First-principles data

1. C<sub>12</sub>H<sub>17</sub>N<sub>3</sub>O<sub>3</sub> (No. 2): r2SCAN+rVV10 shifted to the HSE06 gap zero-frequency electronic refractive index 1.84, high-frequency relative permittivity 3.38, n(589 nm) 2.01, static electronic birefringence 0.552, birefringence value (Δn) at λ = 589 nm 0.914, E<sub>onset</sub> (direct absorption, α = 1/μm) 2.78 eV
2. Bi<sub>6</sub>TeO<sub>12</sub> (No. 148): r2SCAN shifted to the HSE06 gap zero-frequency electronic refractive index 2.29, high-frequency relative permittivity 5.25, n(589 nm) 2.39, static electronic birefringence 0.076, birefringence value (Δn) at λ = 589 nm 0.089, Abbe number 18